First-principles data

Compound; Space group; Case; Theory; Remark; Ba 3d binding energy minus that of barium substituting for hafnium in charge state -2 [eV]
monoclinic HfO2; P21/c; Ba_Hf-N_O associate, charge -1, on the O site with 3 Hf at 2.04 to 2.14 Å, atom: Ba with 8 O at 2.38 to 3.33 Å and 1 N at 2.66 Å, part of the defect; PBEsol ΔSCF on r2SCAN geometries; such values missed their lab check, which had only other elements; 1.20